First-principles data

| formula | space group | theory | remark | ΔEf [eV/atom] |
|---|---|---|---|---|
| Hf2Co3Al | R-3m | AM05 | - | -0.50 |
| NaSrAlH6 | F-43m | PET-OMAD-S+D3(BJ) (machine-learned potential) | - | -0.38 |
| CuGa2AsS2 | I-4m2 | TM | doubtful: it includes the strain energy of another functional's geometry | -0.44 |
| YAl2S3 | P-3m1 | r²SCAN | - | -1.08 |
| ordered Mg0.5Cd0.5O | Pmmn | PBEsol | - | -1.86 |
| La3In2 | Immm | LAK | doubtful: it includes the strain energy of another functional's geometry | -0.54 |
| AuP2 | P2_1/c | PBEsol | - | -0.06 |
| TlSb2O4Br | P4/mmm | PBEsol | - | -1.14 |
| HfMo2Se5Te | Cm | optB86b-vdW | doubtful: it includes the strain energy of another functional's geometry | -0.71 |
| TiMoSi2 | Pmn21 | TM | - | -0.66 |
| AlIn4P4Sb | P1 | PBEsol | - | -0.22 |
| MoSTe | P-6m2 | SevenNet-0 (machine-learned potential) | doubtful: it includes the strain energy of another functional's geometry | -0.55 |
| Ca2PdPtN2 | Pmmm | HSE06 | doubtful: it includes the strain energy of another functional's geometry | -0.59 |
| Cs2InScS4 | P-3m1 | HSE06 | - | -1.42 |
| ScHBrI | R3m | LDA | - | -1.66 |
| Ba3GeN | Pm-3m | optB88-vdW | - | -0.55 |